Calculated properties

Interstitial P in zinc-blende GaAs (F-43m) (charge -1, no free-carrier scattering) was studied in r2SCAN + T-matrix and Boltzmann transport (remark: this method missed its lab check on dopants that give free carriers; the defect's scattering is probably a little low), where its phononic thermal conductivity at 300 K with 1 × 10¹⁷ defects per cubic centimeter equals 42.4 W/mK, its phonon thermal conductivity at 300 K and a defect density of 1 × 10¹⁸ cm⁻³ equals 41.4 W/mK, its lattice thermal conductivity κl (300 K, 1e19 defects/cm³) equals 34.6 W/mK, its κL at 300 K with 1 × 10²⁰ defects/cm³ equals 18.6 W/mK and its lattice thermal conductivity at 300 K for a defect concentration of 1 × 10²¹ cm⁻³ equals 6.52 W/mK.
a shorted capacitor of wurtzite AlN (0001) between Ru(0001) electrodes (8 cation planes thick, hcp Ru strained to fit the film, abrupt single-domain model, with 1/3 H added for each outermost cation at its top interface, at the top electrode) was studied in r2SCAN+rVV10 (remark: this method missed its lab check; sensitive to the k-mesh; includes any change in the interface's bonding), where its ferroelectric modulation of the electron barrier height (polarisation away from minus towards the electrode) equals 0.00 eV and its effective charge-screening length l_eff equals 0.000 Å.
Within RPBE//r2SCAN+rVV10, the removal of one surface atom as SiBr2(g) on silicon (111) surface, initially bare with a (2×2) adatom and rest-atom structure, with 5.2 × 10¹⁴ Br atoms/cm² adsorbed (1.53 nm² surface cell) (remark: not checked against measurements; a rebuilt layer, which a real surface needn't reach; an upper bound) is found to have a removal energy at the easiest site found, with any ligands taken from the surface of 2.19 eV.
Within HSE06, an Se-substituted two-Si-backed N dangling bond in the interface region of Si3N4 on polar GaN surfaces (depth 2.5 Å in a-Si3N4 from interface 2 with the N face (000-1) of GaN) (remark: one site in one model; this method missed its lab check) is found to have a +2/+1 CTL relative to the GaN VBM of 1.44 eV and a +1/0 CTL relative to the GaN VBM of 1.64 eV.
Within HSE06, V_O + 2 F near the m-HfO2(001)/a-SiO2 interface (defect depth 0.7 Å from interface 1, host m-HfO2) (remark: one site in one model) is found to have a spin-only total magnetic moment of the supercell, charge state 0 of 0.00 μB.
Within r2SCAN, an In atom (neighbours O at 2.08, 2.13, 2.18, 2.26 and 2.30 Å; H at 1.84 Å; nearest metal Ga at 3.09 Å; 1.84 Å from the defect) at an O vacancy holding one H (charge -1; as H on metal; the missing O was bonded to 1 In and 2 Ga; nearest metals Ga at 1.6 Å, Ga at 1.6 Å, In at 2.3 Å, In at 3.4 Å and Ga at 3.6 Å) in amorphous indium gallium oxide with an atomic In:Ga ratio of 1:1 (remark: such values missed their lab check, which had only other elements; a learned potential made the glass; metals trap two of the electrons, and in HSE06 such forms are almost never as stable as charge +1) is found to have a QCC C_Q for In-115 of -111 MHz and an asymmetry parameter η of the electric field gradient tensor of 0.39.
The C_O–K_i pair in alpha-quartz O2Si (most favourable atomic arrangement for each defect charge) was studied in DD-r2SCAN (remark: depends on the cell's size; not checked against measurements), where its pressure coefficient of the (+1/0) charge transition level with respect to the valence band edge equals -77 meV/GPa and its rate of change with pressure of EC − ET for the (+1/0) level equals 206 meV/GPa.
Hg_Zr in monoclinic O2Zr (charge -1, spin 1/2, about C1 symmetry, nucleus: Zr with 7 O at 2.06 to 2.29 Å, 2.11 Å from the atom with the most spin) was studied in PBEsol on HSE06 geometries (remark: this charge is never the stable one), where its quadrupolar coupling constant of ⁹¹Zr equals -24.1 MHz and its N↑ − N↓ in the atom's Voronoi cell equals -0.001 electrons.
the product complex of the gas-phase ligand exchange BH2CH3 + SiH4 → BH3 + SiH3CH3 (singlet) was studied in ωB97X-D3(BJ), where its r(B–C) of the scissile bond equals 3.17 Å, its boron-carbon bond order from Mayer analysis for the bond that the reaction breaks equals 0.00, its r(Si–H) of the scissile bond equals 1.98 Å, its silicon-hydrogen bond order from Mayer analysis for the bond that the reaction breaks equals 0.24, its B-H internuclear distance for the bond formed in going from reactants to products equals 1.22 Å and its MBO of the B–H bond that forms in the reaction equals 0.70.
the aqueous cleavage of the Zn-Se bond of Zn(OH)(H2O)2-SeH (a cluster model of ZnSe) by HF (3 further explicit waters, etchant at 1 mol/L, a path on which the metal first binds the new group) was studied in PBE0-D3(BJ)/SMD//B3LYP-D4 (remark: this method missed its lab check; includes the metal's uptake of water; the metal may hold too few waters), where its reactant-complex free energy at 25 °C, referenced to the free reactants equals -40.4 kJ/mol, its Gibbs free energy change at 25 °C from the separated reactants to transition state 1 (Zn-F bond-forming step) equals -6.2 kJ/mol, its ΔG(INT) relative to isolated reactants (bond unbroken, new metal-bound group other than H₂O, T = 25 °C) equals -43.4 kJ/mol, its ΔG(isolated reactants → transition state 2) for cleavage of the Zn–Se bond at 25 °C equals 15.8 kJ/mol and its free energy of the product complex with respect to the isolated reactants at 25 °C equals 7.2 kJ/mol.
an added Ni atom in a-HfSiO4 (q = +2 e, Fermi level in mid-gap, arithmetic mean over the global-minimum sites of the cells) was studied in r2SCAN (remark: not checked against measurements; a learned potential made the glass), where its E_sol vs. bulk Ni equals 1.23 eV and its dissolution energy with respect to a free Ni atom equals -3.36 eV.
Within DD-r2SCAN, a vacancy of Sn in rutile SnO2 (P42/mnm) (net spin 1 μB at charge -1 and 2 μB at charge -2, in a metastable form at charge -1) (remark: may be a broken-symmetry spin state; one charge is never the lowest (negative U)) is found to have a total mass-weighted distortion ΔQ (-1/-2) of 2.86 amu^½ Å and a largest atomic displacement between the -1 and -2 charge states of 0.15 Å.
Within PBEsol on r2SCAN geometries, an added Co atom in a-HfAl2O5 (q = +1 e, Fermi level in mid-gap, arithmetic mean over the global-minimum sites of the cells) (remark: not checked against measurements; a learned potential made the glass) is found to have an E_sol vs. bulk Co of 1.63 eV and a dissolution energy with respect to a free Co atom of -4.19 eV.
The band of the O-H stretch of hydrogen-bonded OH bonded to two Hf (3 modes per cell) at the reacting site before the step O-H* + TaCl5 → O-TaCl4* + HCl on HfO2(-111) (monoclinic, hydroxylated, terminal OH 2.3/nm², bridging OH 2.3/nm²) (cell area 1.3 nm²) was studied in rev-vdW-DF2 (remark: not checked against measurements), where its infrared intensity per cell for polarization perpendicular to the surface equals 110 km/mol.
SiGe (F-43m) with a substitutional oxygen concentration of 1.5×10²¹ cm⁻³ (6.25% of the silicon sublattice) (ordered alloy, periodic array of neutral dopants, at the undoped r2SCAN lattice, site symmetry mm2, no spin-orbit coupling) was studied in r2SCAN (remark: not checked against measurements), where its calculated intrinsic band gap of the host material equals 0.774 eV.
Within r2SCAN, tetragonal (P42/nmc) Hf0.5Zr0.5O2 with Tm on 12.5% of the cation sites and compensating vacancies on 3.12% of the O sites (stress-free, one quasi-random Hf14Zr14Tm4O62 cell) (remark: not checked against measurements) is found to have a shortest edge length of the pseudo-cubic unit cell of 5.113 Å, a middle pseudocubic lattice parameter of 5.118 Å and a longest cell edge in the pseudocubic setting of 5.157 Å.
Al on As's site in zinc-blende AlAs (F-43m) (net spin 0 μB at charge +4 and 1 μB at charge +3) was studied in DD-r2SCAN (remark: one charge is never the lowest (negative U); such values missed their lab check), where its FWHM at 0 K of the luminescence from electron capture by a centre of charge +4 equals 0.21 eV.
Within PBEsol at r2SCAN's lattice, the Si_Al–Zn_Al pair in wurtzite AlN (charge 0, C1 symmetry, atom: the defect's Si, with 4 N as neighbours) is found to have an Einstein frequency along the stiffest axis (all other atoms fixed) of 577 cm^-1.
Within harmonic transition-state theory on rev-vdW-DF2, the reaction NiCp(NO)* → Ni(NO)* + (Cp)* on Ni/Si-terminated NiSi(111) precovered with 2.6 N(CH3)2 per nm² (surface cell area 1.16 nm²) (remark: this method missed its lab check on clean surfaces' barriers; the layer rearranges into a higher form than its reference, and a lower one may exist; the path may rise further; only an estimate, as no saddle converged; may be too fast, as any rise to the separated fragments isn't counted) is found to have a log10 of the unblocked reaction probability per gas-surface encounter at 300 °C (no blocking by the layer) of -0.8.
a shorted capacitor of wurtzite Al0.67Sc0.33N (0001) between Pt(111) electrodes (8 cation planes thick, ordered alloy with zigzag chains of the rarer cation, fcc Pt strained to fit the film, abrupt single-domain model, with Ti in place of the metal of the electrode's first plane at its top interface, polarized away from the top interface, at the interface that the polarization points away from) was studied in r2SCAN+rVV10 (remark: not checked against measurements; an electrode reconstructed), where its areal number density of film N to electrode Ti contacts equals 25.3 per nm², its shortest N(film)–Ti(electrode) distance equals 2.11 Å, its mean interfacial bond length between film N and electrode Ti equals 2.26 Å, its areal number density of film Al to electrode Ti contacts equals 18.1 per nm², its shortest Al(film)–Ti(electrode) distance equals 2.62 Å and its mean interfacial bond length between film Al and electrode Ti equals 2.94 Å.
Within HSE06 on r2SCAN geometries, a Ga atom (bonded to 4 O; 3.96 Å from the defect) at an O vacancy (charge 0; the missing O was bonded to 2 Ga and 1 Zn; nearest metals Ga at 1.4 Å, Ga at 1.6 Å, Zn at 2.3 Å, Ga at 2.8 Å and Ga at 3.2 Å) in amorphous gallium zinc oxide with an atomic Ga:Zn ratio of 5:1 (remark: such values missed their lab check; a learned potential made the glass) is found to have a NQCC C_Q for Ga-71 of -24.6 MHz.
Within r2SCAN ΔSCF on r2SCAN+rVV10 geometries, a Hf atom (bonded to 3 N, H and C, and to 3 Rh of the surface) of intact adsorbed HfCp(NMe2)3 on uncovered (111) face of rhodium (at a coverage of 1.01/nm²) (remark: not checked against measurements; partly dissociated, with a bond stretched by over 18%; less sure for a transition metal in a compound) is found to have a core-level Hf 4f7/2 binding-energy shift (relative to Hf bonded to 3 N and 5 C in gaseous HfCp(NMe2)3, after adding the adsorbate-free surface's work function) of 0.04 eV, an initial-state part of the Hf 4f7/2 shift (relative to Hf bonded to 3 N and 5 C in gaseous HfCp(NMe2)3, after adding the adsorbate-free surface's work function) of 2.22 eV and a final-state (screening) part of the Hf 4f7/2 shift (relative to Hf bonded to 3 N and 5 C in gaseous HfCp(NMe2)3, after adding the adsorbate-free surface's work function) of -2.18 eV.
RuCl2(CO)3 adsorbed on Ru(0001) precovered with 3.9 C2H5 per nm² (1.02 nm² cell) was studied in rev-vdW-DF2 (remark: this method missed its lab check on clean surfaces), where its binding energy to the surface (negative if bound) equals -4.27 eV.
interstitial hydrogen in amorphous indium yttrium oxide (In:Y = 5:1) was studied in HSE06 (remark: a learned potential made the glass; not checked against measurements; leaves out levels buried in the valence band; some of its traps are shallow in r2SCAN, and may ionise in a larger cell), where its SD of the filled KS defect eigenvalue over sites, q = -1, OH plus trapped electron pair equals 0.32 eV.